{"formula": "4H-SiC", "case": "substitutional Cl on the C site next to substitutional As on the Si site, in its lowest form at each charge", "xc": "DD-r2SCAN", "remark": "not checked against measurements", "lowest eigenvalue of the elastic dipole tensor in charge state +2, with the Fermi level at the VBM (positive for lattice expansion) [eV]": 15.0, "intermediate principal value of the elastic dipole tensor (positive = expansive) for charge state +2, Fermi level at the VBM [eV]": 23.3, "largest principal value of the elastic dipole tensor in charge state +2 with the Fermi level at the VBM (positive for lattice expansion) [eV]": 26.9}
{"formula": "α-Al2O3", "sg": "R-3c", "case": "La on Al's site next to Zn on Al's site, in its lowest form at each charge", "xc": "HSE06 hybrid DFT", "remark": "not checked against measurements", "lowest eigenvalue of the elastic dipole tensor in charge state -1, with the Fermi level at the VBM (positive for lattice expansion) [eV]": 18.9, "intermediate principal value of the elastic dipole tensor (positive = expansive) for charge state -1, Fermi level at the VBM [eV]": 45.0, "largest principal value of the elastic dipole tensor in charge state -1 with the Fermi level at the VBM (positive for lattice expansion) [eV]": 48.7}
{"formula": "monoclinic ZrO2", "case": "substitutional Si on the Zr site next to substitutional Mg on the Zr site, in its lowest form at each charge", "xc": "HSE06 hybrid DFT", "remark": "not checked against measurements", "lowest eigenvalue of the elastic dipole tensor in charge state -2, with the Fermi level at the VBM (positive for lattice expansion) [eV]": -9.2, "intermediate principal value of the elastic dipole tensor (positive = expansive) for charge state -2, Fermi level at the VBM [eV]": 2.3, "largest principal value of the elastic dipole tensor in charge state -2 with the Fermi level at the VBM (positive for lattice expansion) [eV]": 7.2}
{"formula": "HfO2", "sg": "Pca21", "case": "Mg on Hf's site next to Ti on Hf's site, in its lowest form at each charge", "xc": "DD-r2SCAN", "remark": "not checked against measurements", "lowest eigenvalue of the elastic dipole tensor in charge state -2, with the Fermi level at the VBM (positive for lattice expansion) [eV]": -4.7, "intermediate principal value of the elastic dipole tensor (positive = expansive) for charge state -2, Fermi level at the VBM [eV]": -0.9, "largest principal value of the elastic dipole tensor in charge state -2 with the Fermi level at the VBM (positive for lattice expansion) [eV]": 0.4}
{"formula": "alpha-quartz SiO2", "sg": "No. 154", "case": "O self-interstitial next to substitutional Hf on the Si site, in its lowest form at each charge", "xc": "HSE06 hybrid DFT", "remark": "not checked against measurements", "algebraically smallest eigenvalue of P_ij, the elastic dipole tensor, in the 0 charge state (positive if the crystal expands) [eV]": 1.6, "intermediate eigenvalue of the elastic dipole tensor in charge state 0 (positive for lattice expansion) [eV]": 7.2, "maximum eigenvalue of the elastic dipole tensor P_ij for q = 0 (positive = expansive) [eV]": 9.7}
{"formula": "GaN", "case": "substitutional S on the N site next to substitutional Mn on the Ga site, in its lowest form at each charge", "xc": "r2SCAN meta-GGA", "remark": "not checked against measurements", "algebraically smallest eigenvalue of P_ij, the elastic dipole tensor, in the 0 charge state (positive if the crystal expands) [eV]": 16.8, "intermediate eigenvalue of the elastic dipole tensor in charge state 0 (positive for lattice expansion) [eV]": 19.1, "maximum eigenvalue of the elastic dipole tensor P_ij for q = 0 (positive = expansive) [eV]": 19.7}
{"formula": "Si", "case": "interstitial C next to a substitutional Pt impurity, in its lowest form at each charge", "xc": "DD-r2SCAN", "lowest eigenvalue of the elastic dipole tensor in charge state -1, with the Fermi level at the VBM (positive for lattice expansion) [eV]": -10.2, "intermediate principal value of the elastic dipole tensor (positive = expansive) for charge state -1, Fermi level at the VBM [eV]": -6.3, "largest principal value of the elastic dipole tensor in charge state -1 with the Fermi level at the VBM (positive for lattice expansion) [eV]": 17.8}
{"formula": "rutile SnO2", "case": "substitutional Zn on the Sn site next to substitutional Ta on the Sn site, in its lowest form at each charge", "xc": "HSE06 hybrid DFT", "remark": "the supercell may bias an open shell's anisotropy; not checked against measurements", "algebraically smallest eigenvalue of P_ij, the elastic dipole tensor, in the 0 charge state (positive if the crystal expands) [eV]": -5.3, "intermediate eigenvalue of the elastic dipole tensor in charge state 0 (positive for lattice expansion) [eV]": -2.5, "maximum eigenvalue of the elastic dipole tensor P_ij for q = 0 (positive = expansive) [eV]": 7.5}
{"formula": "monoclinic Ga2O3", "case": "substitutional N on the O site next to substitutional Ca on the Ga site, in its lowest form at each charge", "xc": "HSE06 hybrid DFT", "remark": "the supercell may bias an open shell's anisotropy; not checked against measurements", "lowest eigenvalue of the elastic dipole tensor in charge state +3, with the Fermi level at the VBM (positive for lattice expansion) [eV]": 16.5, "intermediate principal value of the elastic dipole tensor (positive = expansive) for charge state +3, Fermi level at the VBM [eV]": 23.8, "largest principal value of the elastic dipole tensor in charge state +3 with the Fermi level at the VBM (positive for lattice expansion) [eV]": 32.3}
{"formula": "AlN", "case": "substitutional Be on the Al site next to substitutional Be on the Al site, in its lowest form at each charge", "xc": "HSE06 hybrid DFT", "remark": "the pair may not be bound; not checked against measurements", "lowest eigenvalue of the elastic dipole tensor in charge state -2, with the Fermi level at the VBM (positive for lattice expansion) [eV]": -21.5, "intermediate principal value of the elastic dipole tensor (positive = expansive) for charge state -2, Fermi level at the VBM [eV]": -2.8, "largest principal value of the elastic dipole tensor in charge state -2 with the Fermi level at the VBM (positive for lattice expansion) [eV]": -2.0}